Simulation summary

4H-SiC, interstitial tungsten atom, 4H polytype, charge +1, spin 1/2, about C3v symmetry, nucleus: Si with 4 C at 1.86 to 1.89 Å, 4.93 Å from the atom with the most spin, mean of 3 alike / HSE06 (remark: the isotropic part lacks core polarization) / ²⁹Si a_iso -6.04 MHz / ²⁹Si anisotropic hyperfine parameter b (with A∥ = a + 2b) -0.37 MHz
beta-Si3N4 [P63/m], B on Si's site next to C on N's site, charge +1, spin 1/2, on the N site with 3 Si at a mean 1.73 Å, about C1 symmetry, nucleus: Si with 3 N at 1.71 to 1.73 Å and 1 C at 1.88 Å, 1.88 Å from the atom with the most spin / HSE06 (remark: the isotropic part lacks core polarization) / ²⁹Si a_iso 26.4 MHz / ²⁹Si anisotropic hyperfine parameter b (with A∥ = a + 2b) -1.92 MHz
Si-I, interstitial hafnium atom, charge +1, spin 3/2, about Td symmetry, nucleus: Si with 4 Si at 2.35 to 2.36 Å, 6.1 Å from the atom with the most spin, mean of 24 alike / DD-PBE0 on HSE06 geometries (remark: the isotropic part lacks core polarization) / ²⁹Si a_iso -2.49 MHz / ²⁹Si anisotropic hyperfine parameter b (with A∥ = a + 2b) -0.29 MHz
alpha-quartz SiO2 [P3221], interstitial H, charge 0, spin 1/2, about C2 symmetry, nucleus: Si with 4 O at 1.61 Å, 2.81 Å from the atom with the most spin, mean of 2 alike / PBEsol on HSE06 geometries (remark: this charge is never the stable one; the isotropic part lacks core polarization) / ²⁹Si a_iso 1.64 MHz / ²⁹Si anisotropic hyperfine parameter b (with A∥ = a + 2b) -0.69 MHz